First-principles data

With PET-OMat-S (machine-learned potential), we obtain for a neutral Cu vacancy defect (VCu) (site 2 of 3) in hexagonal AuCu₆Sn₅ (P6̄m2) (36-atom cell, μi = μi(pure element)) an energy of formation of 0.47 eV.